hydroxylated ZnO(10-10) (wurtzite) with 3.0 terminal OH, 3.0 bridging OH and 3.0 H2O per square nanometre, reaction O-H* + AlCl3 → O-AlCl2* + HCl (first ligand exchange), surface cell area 1.34 nm²; r²SCAN+rVV10 (remark: other bonds change too); product-state bond length of the newly formed Al–O bond 1.76 Å
hydroxylated monoclinic HfO2(001), with 7.6 bridging OH per nm², reaction O-AlMe(OiPr)* + H2O → O-Al(OH)(OiPr)* + CH4 (co-reactant's ligand exchange; following O-H* + AlMe2(OiPr) → O-AlMe(OiPr)* + CH4; the grafted Al is bonded to two O and one OH of the surface), 1.06 nm² cell; r²SCAN+rVV10; product bond length r(Al–O) for the newly formed bond 1.73 Å; product bond length r(H–O) for the newly formed bond 0.96 Å